Computed values

Task: estimate the r2SCAN meta-GGA result for Na2MoCl2F4 (C2/m, monoclinic) (remark: doubtful: the cell and its end members may not have kept one structure).
Answer: energy of mixing from Na2MoF6 and Na2MoCl6 in the P-31m structure -39.98 meV/atom